TlFe2F7 (Ima2); r²SCAN+U; net magnetic moment: 0.0 μB per atom
GaNiV (F-43m); r²SCAN; volume: 14 Å³ per atom
KBiO2 (P2/c); r²SCAN; formation energy: -1.4 eV per atom
MnF3 (P21/c), transition: Curie; r²SCAN+U fit to orders; mean-field Curie temperature by the fit to orders: 273 K; Curie-Weiss temperature by the fit to orders: 273 K; magnon bandwidth by the fit to orders: 72 meV; spin-wave stiffness by the fit to orders: 60 meV Å² [experiment: MnF3 (C2/c): Curie-Weiss temperature = 8 K]
AlVO4 (F-43m); r²SCAN; density: 1.88 g/cm³; energy above competing phases: 40 meV/atom; cohesive energy: 6.09 eV/atom
As₄S₄·2H₂O (P1); r²SCAN+D4; volume: 19 Å³ per atom
Na2La2SnSe5 (C2/m); r²SCAN+rVV10; volume: 28 Å³ per atom
InNi₃H (P6₃/mmc); PBE; formation energy: -0.1 eV per atom